First-principles data

DD-r2SCANH with spin-orbit coupling predicts that Hf2O9As2 in C2/m has a bandgap difference (lowest direct − fundamental, DD-r2SCANH) of 0.07 eV.

r²SCAN predicts that Y6Se2S3 in C2/m (spin-orbit: if heavy) has a ρ_ph(300 K) along the best-conducting direction (r2SCAN, SOC-corrected where applicable) of 43.00 μΩ·cm, a ρ_max/ρ_min over directions (r2SCAN, SOC-corrected where applicable) of 2.06, a Ziman resistivity ρ_e-ph at T = 77 K (r²SCAN plus SOC correction, if any) of 8.70 μΩ·cm, a phonon-limited temperature coefficient of resistivity α (300 K) of 0.360 % per K, an electron transport relaxation time τ_tr at 300 K (Drude model, r2SCAN, incl. any SOC correction) of 11.4 fs and a plasma energy ħω_p calculated with r2SCAN, including any SOC shift of 2.87 eV.

r²SCAN predicts that Ga2Ru in Fddd has an ε_elec from r2SCAN of 24.88.

DFT-LDA predicts that AuCo3Sb12 in R-3 has a ρ of 8.12 g/cm^3, a signed distance to the hull of all other phases (positive above) of 43 meV/atom and a DOS at the Fermi level of 0.47 per eV per atom.

r2SCAN+U, with HSE06's ε∞ predicts that Mo2ScZn3O8 in P-1 has an ε_s of 14.

r2SCAN+U with independent particles and r2SCAN+U's gap predicts that gadolinium molybdate in C2/c has an Abbe's number of 16.3, a difference in optical absorption threshold between polarizations of 0.03 eV, an ε_∞ (IPA) of 4.93, an abs. coeff. (589 nm) of 0.00 per μm and a photovoltaic efficiency limit for an absorber thickness of 100 nm of 0.2 %.

r2SCAN+rVV10 predicts that chalcopyrite LiGaTe2 in I-42d has a r2SCAN Boltzmann-transport lattice thermal conductivity κ_l along the best-conducting direction at 300 K of 7.19 W m-1 K-1.

AMSET without the carriers' screening of phonons (r2SCAN's bands fitted to HSE06's, with spin-orbit coupling) predicts that HgCu2SiS4 in Pmn21 has a μ_h (AMSET, 600 K) of 6 cm²/Vs, an AMSET-calculated p-type power factor maximized over carrier concentration at 600 K of 9.8 μW/(cm K²), an AMSET thermopower at 600 K for 10¹⁹ cm⁻³ hole doping of 478 uV/K, a peak p-type ZT at 600 K with an assumed lattice thermal conductivity of 0.42, a hole drift mobility along the second-best axis at T = 600 K from AMSET of 4 cm²/Vs and a hole POP scattering rate at 600 K (undoped crystal) of 240.6 per ps.

r²SCAN predicts that a (0001) slab of Ga3Pt3Mg in R-3 has an electron work function of 4.4 eV.

HSEsol predicts that B3 aluminium antimonide has a net magnetization of 0.0 μB/atom.

r²SCAN gives Ni5GeAs in P4/mmm a r2SCAN resistivity of a square wire of width 8 nm at 300 K, including any spin-orbit correction of 37.8 μΩ·cm, an electron transport relaxation time τ_tr at 300 K (Drude model, r2SCAN, incl. any SOC correction) of 16.3 fs, a Ziman resistivity ρ_e-ph at T = 77 K (r²SCAN plus SOC correction, if any) of 3.85 μΩ·cm, a plasma energy ħω_p calculated with r2SCAN, including any SOC shift of 3.51 eV, a r2SCAN phonon-limited temperature coefficient of resistivity α at 300 K with any correction for spin-orbit coupling of 0.363 % per K and a ρ_max/ρ_min over crystal directions of 1.15.

r2SCAN+U gives NiTi2O2(PO4)2 in P21/c a V/N of 11 Å3/atom.

r²SCAN predicts that PtPb2O6 in P42/mnm has a calculated E_g of 0.0 eV.

GGA-PBEsol predicts that a (010) slab of Sc3SiS2 in Immm has a surface energy γ of 0.8 J/m^2.

a calculation of the electrons' pair interaction (RPA screening on LDA's bands, with Morel-Anderson retardation) predicts that Ga4Se3S2 in C2/m has a Coulomb pseudopotential μ* for a phonon energy of 25 meV of 0.08.

Boltzmann equation in PET-MAD, on a structure that the potential relaxed and DFT didn't predicts that Ti2CSe in P63/mmc (temperature: 300) (remark: without scattering by electrons; metallic, and in good metals electrons carry most of the heat; the lattice part leaves out scattering by electrons, so may be too high) has a mean LTC at 300 K (phonon Boltzmann equation, machine-learned force field) of 24.20 W m-1 K-1, a highest principal lattice thermal conductivity at 300 K from the Peierls–Boltzmann equation with a machine-learned force field of 25.99 W m-1 K-1, a lowest principal lattice thermal conductivity (LTC) at 300 K from a phonon BTE calculation with a machine learning potential (MLP) of 20.62 W m-1 K-1, a highest-to-lowest directional ratio of lattice thermal conductivity κ_l at 300 K obtained by solving the BTE with a machine learning potential (MLP) of 1.26, an isotopically pure mean κ_L at 300 K (MLIP, BTE) of 30.46 W m-1 K-1 and an a-axis lattice thermal conductivity at 300 K (BTE, machine-learned potential) of 25.99 W m-1 K-1.

r²SCAN gives Ti3ON in Pm a V/N of 12 Å3/atom.

HSE predicts that Ba2Cu2ThSe5 in C2/m has a calculated min. direct gap of 1.48 eV.

RPBE predicts that AuRhTa6 in Pm-3 (compare: elements) has a volume V from the Hammer–Hansen–Nørskov functional (RPBE) of 17.89 Å3/atom and a RPBE enthalpy of formation ΔH_f at 0 K of -0.184 eV per atom.

LDA against the same mixture relaxed again gives Al2Ge2O7 in C2/c (compare: mixture) a LDA decomposition energy (compound minus competing-phase mixture) of 68 meV/atom.

r²SCAN predicts that CuHg2AlS4 in I-42m has an ε_elec from r2SCAN of 8.07.

HSE gives WCa2O5 in P21/c an ion-clamped dielectric constant of 3.91, a lowest zone-centre optical mode frequency of -118 cm^-1 and a frequency of the highest optical mode at the Γ point (LO–TO splitting included) of 892 cm^-1.

r²SCAN gives langbeinite-type Na2Mg2S3O12 a ρ of 2.70 g/cm^3, a signed distance to the hull of all other phases (positive above) of 26 meV/atom and a cohesive energy of 4.60 eV per atom.

r²SCAN predicts that Al4RaO7 in Pnma has a net magnetization of 0.0 μB/atom.

r²SCAN gives GaTm4S2 in Cmcm a V/N of 23 Å3/atom.

r²SCAN predicts that TlCo2Tb2 in Cmmm (remark: 4f moments left out) has a net magnetization of 0.0 μB/atom.

r²SCAN gives zinc-blende calcium monoselenide an ε_elec from r2SCAN of 3.65. Experiment gives CaSe (rock-salt, Fm-3m) an electronic permittivity of 5.1.

r²SCAN gives Sc4S3 in Cmmm a V/N of 19 Å3/atom.

phonons alone in r2SCAN, at 300 K gives YIrSi in Pnma an electron mean free path λ at 300 K (r2SCAN) of 6.1 nm.

HSE gives Al5C3N in P63/mmc a lattice thermal conductivity along the most conductive direction at 300 K from the Boltzmann transport equation with HSE06 of 17.89 W m-1 K-1.

r2SCAN, with independent particles predicts that SnTi3Y4O14 in R-3m (gap: own) has a maximum principal long-wavelength index of refraction of 2.25 and an E_0 (Wemple-DiDomenico model) of 6.6 eV.

the bands' velocities (r2SCAN, with PBEsol's spin-orbit correction) predicts that W3Ta in Immm has a ħω_p (r²SCAN) of 6.14 eV.